Simulation summary

## atomic I adsorbed on Si-terminated TaSi2(10-12) precovered with 7.9 Si per nm², 1.53 nm² cell
r2SCAN+rVV10//rev-vdW-DF2 results
remark: the same calculation in rev-vdW-DF2 missed its lab check on clean surfaces; the surface itself rearranges
adsorption energy (negative if bound): -2.54 eV
change in adsorption energy from the clean surface (positive if weaker): 0.27 eV

## gaseous GaH3(PMe3), name: trihydrido(trimethylphosphine)gallium
binary-encounter-Bethe (BEB) theory on G0W0 levels//ωB97X-D3(BJ) results
remark: not checked against measurements
total electron-impact ionization cross section at 70 eV: 17.7 Å²
total electron-impact ionization cross section at 100 eV: 16.9 Å²
total electron-impact ionization cross section at 200 eV: 13.3 Å²
total electron-impact ionization cross section at 500 eV: 7.87 Å²
total electron-impact ionization cross section at 1000 eV: 4.84 Å²

## interstitial C near the interface of nitrided SiO2 on 4H-SiC(11-20), 7.3 Å into the 4H-SiC from interface 2, bonded to 1 C + 2 Si at charge +2, bonded to 1 C + 3 Si at charge -2
DFT-r2SCAN results
remark: one site in one model; shallow levels aren't counted
stable charge with the Fermi level at the VBM of 4H-SiC: 2 e
stable charge with the Fermi level at the CBM of 4H-SiC: -2 e

## monoclinic Ga2O3, molybdenum replacing gallium (Mo_Ga), charge +1, spin 1, on the Ga site with 6 O at a mean 2.00 Å, about C1 symmetry, nucleus: Ga with 4 O at 1.82 to 1.87 Å, 3.36 Å from the atom with the most spin
DFT-HSE06 results
remark: the isotropic part lacks core polarization
principal ⁶⁹Ga hyperfine value (smallest in size): 32.9 MHz
principal ⁶⁹Ga hyperfine value (middle in size): 33.2 MHz
principal ⁶⁹Ga hyperfine value (largest in size): 38.2 MHz

## IrSi [Pnma], substrate-free layer, 1.26 nm thick, parallel to the (001) plane, 16 atomic layers, both faces Si-terminated and cut 0.89 Å above the next Ir layer
PBEsol on rescaled r2SCAN geometries results
density of states at the Fermi level: 0.452 states/(eV atom)

## outward hopping of N atoms at the RuAl(110) surface with Al/Ru termination, the most weakly bound atom of an adsorbed layer of 5.3 N atoms/nm² (4 per cell), with the others left on the surface, from its most stable site up to 2.15 Å deep to that on the surface
rev-vdW-DF2 + harmonic transition-state theory results
remark: not checked against measurements
log10 of the rate constant in s⁻¹ (200 °C): 7.7
log10 of the rate constant in s⁻¹ (300 °C): 8.7
log10 of the rate constant in s⁻¹ (400 °C): 9.3

## monoclinic (P21/c) Hf0.75Zr0.25O2 with Gd on 6.25% of the cation sites and compensating vacancies on 1.56% of the O sites, stress-free, one quasi-random Hf23Zr7Gd2O63 cell
r2SCAN+rVV10 results
mean Bader charge of Gd: 2.20 e
mean Bader charge of Hf: 2.72 e
mean Bader charge of Zr: 2.67 e
mean Bader charge of O: -1.36 e

## Mo [Im-3m], ordered alloy with silicon at a site fraction x = 1/16 on the molybdenum sublattice, neutral Mo15Si cell of symmetry Pm-3m, in tension along [100], other stresses relaxed
DFT-r2SCAN results
distance between the Mo-Mo neighbours that the load stretches most (at 12.5% tensile strain): 3.522 Å
distance between the Mo-Mo neighbours that the load stretches most (at 15% tensile strain): 3.629 Å